| Compound | Symmetry | Case | Theory | Remark | Theoretical smallest direct gap [eV] | experimental value |
|---|---|---|---|---|---|---|
| aluminum gallium arsenide (AlGa5As6) | P31m | - | HSE06@PBE | - | 1.358 | - |
| CuBiNCl | R3m | - | r²SCAN+rVV10 | - | 0.700 | - |
| In2SeS | R3m | at 6 GPa | HSE06@PBE | - | 1.387 | - |
| CdHgZn2S4 | P3m1 | at 4 GPa | r²SCAN+D3(BJ) | - | 1.213 | - |
| GeSb2Te4 | - | sheet | PW91 | - | 0.540 | - |
| sodium yttrium copper sulfide (NaY2CuS4) | Cmcm | - | DFT-PBEsol | - | 0.948 | - |
| SiGeN2F2 | Cmmm | at 3 GPa | PBE+D3(BJ) | doubtful | 1.591 | - |
| nickel zirconium oxide (NiZrO3) | R3c | - | DFT-PBEsol | - | 1.226 | - |
| indium gallium aluminum oxide (In2GaAlO6) | R3 | (0001) in-plane biaxial strain of +2.4% | HSE06@PBE | - | 3.557 | - |
| wurtzite AlAs | P63mc | - | DFT (LDA) | - | 1.745 | AlAs (zincblende, F-43m): smallest direct gap 2.95 eV (300 K) |
| GeSi3 | P2_1/m | - | GW (G0W0@PBE) | - | 0.778 | - |
| ScAsSe2Te | - | 2D sheet, with the lattice vectors of ScSbSe2Te | hybrid DFT (HSE06) | - | 0.594 | - |